First-principles data

PBE+D3(BJ) predicts that a sheet of ZrTiSn2S8 [P2] (1 layer) has a heat of formation of -0.88 eV/atom. DFT (PBE) gives a (001) slab of CoFe intermetallic [Imma] (slab thickness = 4.0 Å) a mean nearest-neighbour distance of 2.371 angstrom, a film thickness (nucleus to nucleus) of 2.009 angstrom and a smallest interatomic separation of 2.371 angstrom. DFT (PBE) gives Ta3Nb3C2N4 [Pm] an electronic DOS in a window of about ±0.4 eV centered on the Fermi energy of 0.246 states/eV per atom. DFT (PBEsol) gives a (010) slab of Li2TiO3 (lithium metatitanate) [C2/c] (slab thickness = 12.8 Å) a mean nearest-neighbour distance of 1.932 angstrom, a film thickness (nucleus to nucleus) of 11.92 angstrom and a smallest interatomic separation of 1.780 angstrom.